First-principles data

1. the reactant complex of the gas-phase oxidative addition MoCl4 + Cl2 → MoCl6, triplet: ωB97X-D3(BJ) interatomic distance for the Cl–Cl bond that undergoes cleavage 1.98 Å, Mayer BO for the Cl-Cl bond that undergoes cleavage 1.09, r(Mo–Cl) for the shorter of the bonds formed in the reaction 2.72 Å, Mayer bond order of the shorter Mo-Cl bond formed in the reaction 0.30, Mo···Cl separation for the longer bond made in the reaction 3.82 Å, Mayer bond order (MBO) of the longer Mo–Cl bond made in the reaction 0.02